Calculated properties

According to r2SCAN+SOC, CsKMnCl4 (P21/m) has a local orbital moment on Mn with [1 0 0.58] as the spin quantisation axis of 0.005 μB and an orbital moment μ_L of Mn for b-axis magnetisation of 0.005 μB.

At the DFT-r2SCAN level, PdAuSn6 (C2/m) shows a magnitude of C_Q(Au) of 74.8 MHz and a highest Au NQR frequency of 37.5 MHz.

At the DFT-r2SCAN level, the 197Au Mössbauer spectrum of Fe2CoAuN (P4/mmm) shows a nuclear quadrupole splitting of Au of -0.37 mm/s, an electric field gradient V_zz at Au of -3.48 ×10²¹ V/m² and an asymmetry parameter of the electric field gradient at Au of 0.00.

According to r2SCAN with HSE06 band edges, Al_P in B3 AlP has an unpaired electron count at charge 0 of 2.

At the DFT-r2SCAN level, Ca2TiIrO6 (P21/c) shows an electric field gradient V_zz at Ir of -3.87 ×10²¹ V/m², an asymmetry parameter of the electric field gradient at Ir of 0.68, a magnitude of C_Q(Ir) of 76.3 MHz and a highest Ir NQR frequency of 41.0 MHz.

According to DFT-r2SCAN, CaPdPtGa2 (P4/nmm) has an electric field gradient V_zz at Pt of -7.95 ×10²¹ V/m² and an asymmetry parameter of the electric field gradient at Pt of 0.00.

At the DFT-r2SCAN level, BaLa2Pt (R3m) shows an enthalpy of formation of -0.63 eV/atom.

At the DFT-r2SCAN level, the 193Ir Mössbauer spectrum of Hf2IrCu (P4/mmm) shows a nuclear quadrupole splitting of Ir of 2.71 mm/s, an electric field gradient V_zz at Ir of 17.6 ×10²¹ V/m² and an asymmetry parameter of the electric field gradient at Ir of 0.00.

According to r2SCAN+SOC, Mn3Pt12Sn (P4/mmm) has a μ_orb of Sn (spins ∥ c) of -0.003 μB and a m_orb(Sn) for M ∥ a of 0.000 μB.

At the r2SCAN+SOC level, Mn2CrTe6 (P-31m) shows a μ_orb of Mn (spins ∥ c) of 0.065 μB, a μ_orb of Cr (spins ∥ c) of 0.022 μB, a μ_orb of Te (spins ∥ c) of 0.038 μB, a Mn orbital moment for magnetization along [1 −1 0] of 0.058 μB, a Cr orbital moment for magnetization along [1 −1 0] of 0.004 μB and a Te orbital moment for magnetization along [1 −1 0] of 0.032 μB.

According to DFT-r2SCAN, Ba2Pd4AuGe3 (P-4m2) has an electric field gradient V_zz at Au of 11.6 ×10²¹ V/m² and an asymmetry parameter of the electric field gradient at Au of 0.00.

According to DFT-r2SCAN, the 189Os Mössbauer spectrum of TaOs3Be8 (P3m1) has a site-averaged isomer shift δ_IS referenced to a ¹⁸⁹Ir source of -0.07 mm/s.

At the r2SCAN with HSE06 band edges level, Sr_i in Li4SrP2 (R-3m) (in the growth that favours it most) (remark: further charges may be stable) shows a defect formation energy with E_F halfway between the VBM and CBM of 1.10 eV.

According to r2SCAN with HSE06 band edges, Cr_Nb in Ca2LaNbO6 (Pc) (in the growth that favours it most) has a defect formation energy at the valence band maximum (q = +1) of -0.24 eV, a defect formation energy at the valence band maximum (q = 0) of 1.23 eV, a defect formation energy at the valence band maximum (q = -1) of 3.23 eV and a defect formation energy at the valence band maximum (q = -2) of 6.05 eV.

At the DFT-r2SCAN level, Ti2ReHg (P4/mmm) shows an electric field gradient V_zz at Hg of -4.14 ×10²¹ V/m², an asymmetry parameter of the electric field gradient at Hg of 0.00, a magnitude of C_Q(Hg) of 38.8 MHz and a highest Hg NQR frequency of 19.4 MHz.

According to HSE06+SOC, PdO2 (Pnnm) has an intrinsic electron or hole concentration at 600 K of 4.2e+14 per cm³.

According to HSE06+SOC, the junction between In0.1875Al0.8125As0.3125Sb0.6875 and AlSb on GaSb(001) has an electron barrier from the first layer into the second layer of 0.026 eV.

At the r2SCAN with HSE06 band edges level, Pb on Bi's site in Bi12GeO20 (I23) (in the growth that favours it most) (remark: further charges may be stable) shows a defect formation energy at the valence band maximum (q = +1) of 0.06 eV.

At the DFT-r2SCAN level, ScZr/a-SiO2 (remark: a learned potential made the glass; the effective work function missed its lab check) shows an unrelaxed work of separation of 3.049 J m-2.

According to r2SCAN+SOC, holes in Li2Ti3O7 (P21/m) (remark: The holes are so heavy that they may hop rather than move in bands, which the calculation assumes) has a maximum power factor divided by relaxation time at 900 K of 14 ×10¹⁰ W/(m K² s).

At the r2SCAN+rVV10 level, BaCaHgCl6 (P-31c) shows an electric field gradient V_zz at Hg of -0.45 ×10²¹ V/m², an asymmetry parameter of the electric field gradient at Hg of 0.00, a magnitude of C_Q(Hg) of 4.20 MHz and a highest Hg NQR frequency of 2.10 MHz.

At the r2SCAN+rVV10 level, a Bi(0001)/Pd2Si(0001) stack shows a work of adhesion (capped at twice the metal surface energy) of 0.48 J m-2.

At the r2SCAN+U+rVV10 level, NH4CoCl3 (P1) shows an enthalpy of formation of -0.81 eV/atom.

According to DFT-r2SCAN, KAc2IrO6(O2) (P2/m) has a total DOS at the Fermi energy calculated with SOC of 0.21 per eV per atom.

According to DFT-r2SCAN, Ni5Sb2 (C2/m) has a hyperbolic spectral bandwidth Δ(ħω) of 0.00 eV.

According to r2SCAN+rVV10, a film of CuAl2(101) (I4/mcm) on GeO2(10-11) (P3121) (remark: this method failed a lab check: work of separation) has an ideal work of separation of 1.78 J m-2.

At the DFT-r2SCAN level, Au4Zn4Sn (I4/m) shows an electric field gradient V_zz at Sn of -0.35 ×10²¹ V/m².

At the DFT-r2SCAN level, BaPdO3 (P63cm) shows a Froehlich coupling parameter of the electron polaron of 3.41, an electron polaron binding energy of 125 meV and a polaronic electron mass of 4.1 mₑ.

At the r2SCAN+rVV10 shifted to the HSE06 gap level, AuN2Te (P-1) shows an absorption coefficient at 589 nm from direct transitions of 27 per μm.

At the r2SCAN with HSE06 band edges level, La_Ba in Ba6Sc2Al4O15 (P2/c) (site 4g at 0.5 0.25 0.58) shows a donor ionization energy (+/0) of 0.62 eV.

According to r2SCAN+rVV10 with HSE06 band edges, Ca4As2O(001) (I4/mmm) with a Ca3BiN(100) (Pm-3m) overlayer (remark: this method missed its lab check) has a hole barrier from the film into the substrate of 0.90 eV.

According to r2SCAN+rVV10, Ba2ScGaSe5 (Cmc21) has a root-mean-square displacement of Ba along one axis at 0 K of 0.040 Å, a root-mean-square displacement of Sc along one axis at 0 K of 0.049 Å, a root-mean-square displacement of Ga along one axis at 0 K of 0.045 Å and a root-mean-square displacement of Se along one axis at 0 K of 0.044 Å.